Simulation summary

Compound & Case & Theory & Remark & Zr 3d5/2 binding energy shift relative to the substrate peak [eV] & Initial-state term of ΔE$_{B}$(Zr 3d5/2) relative to the substrate line [eV] & ΔBE_final(Zr 3d5/2) vs. substrate peak [eV] \\
\hline
hydroxylated monoclinic ZrO2(-111), with 4.5 bridging OH per nm² & Zr atom (bonded to 4 N, and to 2 O of the surface) of intact adsorbed Zr(NMe2)4, coverage 0.75 per nm² & r²SCAN ΔSCF on r²SCAN+rVV10 geometries & its lab check passed, but had no case like this; a bond of the surface opens; less sure for a transition metal in a compound & -0.54 & -0.36 & -0.18 \\